DFT results

## tetragonal Mn2HF3 (P42/m)
r²SCAN+U results
net moment: 0.00 μB/atom